First-principles data

Sc$_2$SnTe$_4$ [C2/m]
functional: vdW-DF3-opt2
ΔE$_f$: -0.93 eV/atom

TiRu$_6$P$_4$ [P$\bar{6}$m2]
functional: r2SCAN
ΔE$_f$: -0.67 eV/atom

Y$_4$Ga$_2$O [Cmce]
functional: r2SCAN
ΔE$_f$: -1.32 eV/atom

Tl$_4$GeS$_4$ [Cc]
functional: r²SCAN+rVV10
ΔE$_f$: -0.50 eV/atom

ordered In$_{1.5}$Ga$_{0.5}$O$_3$ [R$\bar{3}$], without spin polarization
functional: r2SCAN
ΔE$_f$: -1.89 eV/atom

Rb3Mo2Br9 [P63/mmc]
functional: r²SCAN+U+rVV10
ΔE$_f$: -1.41 eV/atom

Mg2CdSeS2 [P3m1]
functional: r²SCAN+rVV10
ΔE$_f$: -1.30 eV/atom

CaF2-type NiSi$_2$
functional: r2SCAN
ΔE$_f$: -0.35 eV/atom
measured: formation enthalpy = -20.7 kcal/mol (CaF2 type)

Mg2CdWO6 (magnesium cadmium tungsten oxide) [P21, #4]
functional: r2SCAN
ΔE$_f$: -2.39 eV/atom

AuAs$_2$ [Pa$\bar{3}$]
functional: r2SCAN
ΔE$_f$: 0.00 eV/atom

Cu$_2$O(SO$_4$) [C2/m]
functional: r2SCAN
ΔE$_f$: -1.09 eV/atom
measured: formation enthalpy = -223.8 kcal/mol (single crystal, 298 K)

Ba$_2$YInSe$_5$ [Cmc2$_1$]
functional: r²SCAN+rVV10
ΔE$_f$: -1.94 eV/atom

Ni$_5$GeO$_4$(BO$_3$)$_2$ [Pnma]
functional: r²SCAN+U
ΔE$_f$: -1.80 eV/atom

Ba$_3$BiO [Pm$\bar{3}$m]
functional: r²SCAN+rVV10
ΔE$_f$: -1.75 eV/atom

Na$_2$Ge(OH)$_6$ [R$\bar{3}$]
functional: r²SCAN+rVV10
ΔE$_f$: -1.46 eV/atom

ThRh$_2$Cu [P4/mmm]
functional: r2SCAN
ΔE$_f$: -0.68 eV/atom

BaBi2O6 [P-31m]
functional: HSE06
ΔE$_f$: -1.32 eV/atom

CaCu2V2O8 [P21/c]
functional: r²SCAN+U
ΔE$_f$: -2.10 eV/atom

BaCu2Ga [R-3m]
functional: r2SCAN
ΔE$_f$: -0.25 eV/atom

Tb4C2N [C2/m]
functional: r2SCAN
ΔE$_f$: -0.82 eV/atom

NaBa4Cd3 [P4/mmm]
functional: r2SCAN
ΔE$_f$: -0.28 eV/atom

PbCu$_2$Te$_2$S [Imm2]
functional: r2SCAN
ΔE$_f$: -0.20 eV/atom

V$_6$GeC$_3$ [P2$_1$/m]
functional: r2SCAN
ΔE$_f$: -0.50 eV/atom

CaY3Se4 [I4/mmm]
functional: r²SCAN+rVV10
ΔE$_f$: -2.10 eV/atom